Calculations on Ge4K2Rb5SrZn4 (No. 1) (dopant pair: middle) with r2SCAN yield a shortest distance between the two Sr atoms of 4.508 Å.